r2SCAN run on Ba3Ga2(HPO3)6 [R-3, #148] finished: electrons per atom (filled shells, Ba 5p) = 6.0, band centre from the valence band top (filled shells, Ba 5p) = -9.89 eV, electrons per atom (filled shells, Ga 4s) = 0.5, band centre from the valence band top (filled shells, Ga 4s) = -7.38 eV, electrons per atom (filled shells, Ga 4p) = 0.8, band centre from the valence band top (filled shells, Ga 4p) = -5.14 eV
r2SCAN run on Zr4AgIn [Cmmm, #65] finished: electrons per atom (filled shells, Zr 4d) = 3.1, band centre from the Fermi level (filled shells, Zr 4d) = -1.39 eV, electrons per atom (filled shells, Ag 4d) = 9.7, band centre from the Fermi level (filled shells, Ag 4d) = -5.11 eV, electrons per atom (filled shells, In 5s) = 1.2, band centre from the Fermi level (filled shells, In 5s) = -6.03 eV
r2SCAN run on Gd2Ir2O7 [Fd-3m] finished: electrons per atom (filled shells, Gd 5d) = 1.1, band centre from the Fermi level (filled shells, Gd 5d) = -4.73 eV, electrons per atom (filled shells, Gd 4f) = 7.1, band centre from the Fermi level (filled shells, Gd 4f) = -4.01 eV, electrons per atom (filled shells, Ir 5d) = 6.7, band centre from the Fermi level (filled shells, Ir 5d) = -3.23 eV
r2SCAN run on KYP2O7 [P21/c] finished: electrons per atom (filled shells, K 3p) = 6.0, band centre from the valence band top (filled shells, K 3p) = -11.28 eV, electrons per atom (filled shells, Y 4d) = 1.1, band centre from the valence band top (filled shells, Y 4d) = -3.31 eV, electrons per atom (filled shells, P 3p) = 1.1, band centre from the valence band top (filled shells, P 3p) = -4.91 eV